DFT results

formula & space group & system & theory & result & experiment \\
\hline
MgAs$_2$O$_6$ & C2/c & - & HSE & calculated bandgap 5.09 eV & - \\
Th$_2$CAs & P6$_3$/mmc & - & r²SCAN+rVV10 & bulk modulus K 125 GPa & - \\
Zr$_3$TlC$_2$Sb & P3m1 & - & r²SCAN & ρ 8.11 g/cm³; cohesive energy 6.00 eV per atom; N(E$_F$) 0.333 per eV per atom & - \\
hexagonal-diamond Ge(10$\bar{1}$2) surface & P6$_3$/mmc & - & r²SCAN & work function φ 4.79 eV & Ge (diamond, Fd-3m): work function 5 eV \\
BiGaO4 & Cmmm & - & HSE & calculated E$_g$^dir 1.09 eV; ρ 8.16 g/cm³; formation energy ΔE$_{cp}$ relative to the most competing phases 124 meV/atom & - \\
Y$_4$Sc$_3$S$_8$ & R$\bar{3}$m & He interstitial defect & r²SCAN & single-atom helium binding energy in the host -0.42 eV; V(host + one He atom) − V(host) 5.4 Å^3; ΔM$_{tot}$ of the cell on adding one He atom 0.00 μB & - \\
Li3Mn5Pt4Sn4 & P-43m & - & r²SCAN & E$_{form}$ -0.55 eV per atom & - \\
AlBH4 & F-43m & - & r²SCAN+rVV10 & ρ 1.04 g/cm³; formation energy ΔE$_{cp}$ relative to the most competing phases 351 meV/atom; cohesive energy 2.98 eV per atom & - \\
Hf$_2$BN & R$\bar{3}$m & - & r²SCAN & shear modulus of elasticity 172 GPa; Young's modulus 415 GPa & - \\
BiNbO4 & P-1 & - & r²SCAN & ρ 7.36 g/cm³; formation energy ΔE$_{cp}$ relative to the most competing phases 7 meV/atom; cohesive energy 5.62 eV per atom & BiNbO4 (phase not stated): density 7.297 g/cm³ (from XRD lattice parameters) \\
Ag$_3$ThO$_4$ & Pm$\bar{3}$n & - & r²SCAN & shear modulus of elasticity 12 GPa; Young's modulus 36 GPa & - \\
Hg$_5$Ta$_2$Te$_2$S$_2$(0001) surface & P$\bar{3}$m1 & - & r²SCAN & surface energy σ 0.05 J/m^2 & - \\